Calculated properties

r²SCAN+rVV10 predicts that C8H18Cu2I2N2 (P21/c, No. 14) has a mean Bader charge on nitrogen atoms of -1.07 e, a mean Bader charge on hydrogen atoms of 0.03 e, a mean Bader charge on copper atoms of 0.40 e, a mean Bader charge on carbon atoms of 0.22 e and a mean Bader charge on iodine atoms of -0.46 e.
r²SCAN+rVV10 gives BiGaLa2 (Cmcm, No. 63) a mean Bader charge on lanthanum atoms of 1.44 e, a mean Bader charge on gallium atoms of -1.29 e and a mean Bader charge on bismuth atoms of -1.59 e.
r2SCAN gives In4NiPt (P4/mmm, No. 123) a mean Bader charge on nickel atoms of -0.64 e, a mean Bader charge on platinum atoms of -1.30 e and a mean Bader charge on indium atoms of 0.48 e.
r2SCAN predicts that AgAs3O8 (C2/m, No. 12) has a mean Bader charge on silver atoms of 0.78 e, a mean Bader charge on arsenic atoms of 2.88 e and a mean Bader charge on oxygen atoms of -1.18 e.
r²SCAN+rVV10 gives alpha-lithium amidoborane (BH5LiN) a mean Bader charge on lithium atoms of 0.90 e, a mean Bader charge on boron atoms of 1.94 e, a mean Bader charge on nitrogen atoms of -1.51 e and a mean Bader charge on hydrogen atoms of -0.27 e.
r²SCAN+rVV10 predicts that Sr2TeS (P4/mmm) has a mean Bader charge on strontium atoms of 1.50 e, a mean Bader charge on tellurium atoms of -1.45 e and a mean Bader charge on sulfur atoms of -1.55 e.
r2SCAN gives 9R-BaO3Rh a mean Bader charge on barium atoms of 1.64 e, a mean Bader charge on rhodium atoms of 1.54 e and a mean Bader charge on oxygen atoms of -1.06 e.
r²SCAN+rVV10 predicts that PbSn3Cl8 (Pm-3m) has a mean Bader charge on lead atoms of 1.38 e, a mean Bader charge on tin atoms of 1.39 e and a mean Bader charge on chlorine atoms of -0.70 e.
r²SCAN+rVV10 predicts that Bi3LaTe6 (P21/m, No. 11) has a mean Bader charge on lanthanum atoms of 1.71 e, a mean Bader charge on bismuth atoms of 0.81 e and a mean Bader charge on tellurium atoms of -0.69 e.
r²SCAN+rVV10 predicts that Br6IrKNa (P312, No. 149) has a mean Bader charge on potassium atoms of 0.85 e, a mean Bader charge on sodium atoms of 0.87 e, a mean Bader charge on iridium atoms of 0.87 e and a mean Bader charge on bromine atoms of -0.43 e.
r2SCAN gives Nb4VW3 (Pmmn, No. 59) a mean Bader charge on niobium atoms of 0.29 e, a mean Bader charge on vanadium atoms of 0.63 e and a mean Bader charge on tungsten atoms of -0.60 e.
r2SCAN predicts that Ru2NbSi (P4/mmm) has a mean Bader charge on ruthenium atoms of -0.89 e, a mean Bader charge on niobium atoms of 1.07 e and a mean Bader charge on silicon atoms of 0.71 e.
r2SCAN gives CuIrPdS4 (Imma, No. 74) a mean Bader charge on copper atoms of 0.60 e, a mean Bader charge on palladium atoms of 0.59 e, a mean Bader charge on iridium atoms of 0.65 e and a mean Bader charge on sulfur atoms of -0.46 e.
r2SCAN gives Cr3Na3S8Si (R-3m, No. 166) a mean Bader charge on sodium atoms of 0.86 e, a mean Bader charge on chromium atoms of 1.43 e, a mean Bader charge on silicon atoms of 2.44 e and a mean Bader charge on sulfur atoms of -1.16 e.
r2SCAN predicts that Nb5Sb2Ta (P-4m2, No. 115) has a mean Bader charge on tantalum atoms of 0.27 e, a mean Bader charge on niobium atoms of 0.40 e and a mean Bader charge on antimony atoms of -1.12 e.
r2SCAN gives LaMgNY2 (P4/mmm, No. 123) a mean Bader charge on lanthanum atoms of 0.86 e, a mean Bader charge on yttrium atoms of 1.17 e, a mean Bader charge on magnesium atoms of -1.17 e and a mean Bader charge on nitrogen atoms of -2.03 e.